Formula  Space group  System  Functional  Remark  Surface formation energy [J/m^2]  measured
Ga1 Ge1 La1 O5(121) slab  #55  -  r2SCAN  -  1.07  -
C3 Ca1 Ga1(001) slab  #47  -  r2SCAN  perhaps lowered by a distortion  0.71  -
Ga4 S4 Si1(101) slab  #82  -  r2SCAN  -  0.65  -
osmium monoboride(101̄0) slab  #187  -  r2SCAN  -  3.16  -
Br4 Cl2 Ge1 Hf1(110) slab  #8  -  r2SCAN  -  0.02  -
Hf1 O25 Sb1 Ta7 Te1(104) slab  #38  -  r2SCAN  may be polar  0.99  -
As2 Cu1 La3 Te2(001) slab  #43  -  r2SCAN  -  0.78  -
Na4 O1 Pd2(110) slab  #139  -  r2SCAN  -  0.47  -
TlI3  P-3c1  (0001) surface  r2SCAN+rVV10  -  0.21  -
anatase titanium dioxide(101) slab  -  -  r2SCAN  -  0.67  TiO2 (anatase, I41/amd): mean surface energy = 0.74 J/m² (anhydrous surface)
Bi1 Li1 S2(213̄4) slab  #166  -  r2SCAN  -  0.36  -
magnesium germanium nitride(102) slab  #122  -  r2SCAN  -  2.05  -
Ge1 Hg1 S4 Zn1(121) slab  #82  -  r2SCAN+rVV10  -  0.54  -
Rh2H3  R-3c  (12-32) surface  r2SCAN  -  0.91  -
TlCu3In6SiTe13  P1  (110) surface  r2SCAN+rVV10  -  0.46  -
Pt2Si  I4/mmm  (213) surface  r2SCAN  -  1.52  -
Cl5 In1 Sn2(301) slab  #140  -  r2SCAN+rVV10  -  0.26  -
Au1 Cu1 Si1 Te4 Zn1(101) slab  #82  -  r2SCAN  -  0.26  -
Mg3Si2Te6  R-3  (2-1-16) surface  r2SCAN+rVV10  -  0.49  -
Dy3ZrNi4B16  I-4m2  (211) surface, no spin  r2SCAN  -  2.33  -
cinnabar mercury telluride(101̄2) slab  -  -  r2SCAN  -  0.16  -
boron oxyfluoride(011) slab  #62  -  r2SCAN  -  0.06  -
Ag1 Cs3(101̄) slab  #11  -  r2SCAN  -  0.08  -
Sb2 Zn1(110) slab  #14  -  r2SCAN+rVV10  -  0.44  -
Co4 In1 Mn2 Sn1(101̄7) slab  #166  -  r2SCAN  -  1.72  -
As1 F1 I6 Mg2(001) slab  #2  -  r2SCAN  -  0.02  -
Ca4 Te3 Zn2(011̄1) slab  #164  -  r2SCAN+rVV10  -  0.71  -
CaGeO3 perovskite  Pnma  (111) surface  r2SCAN  -  1.19  -
B3 Be1 S1 Sc3(101̄1) slab  #156  -  r2SCAN  -  1.70  -
parsonsite (Pb₂UO₂(PO₄)₂)  -  (100) surface plane  r2SCAN  -  0.41  -
ordered Ga₁.₂₅Al₁.₇₅O₄(0001) slab  #160  -  r2SCAN  may be polar  0.93  -
Ce1 Hf7 O16(001) slab  #1  -  r2SCAN  -  1.51  -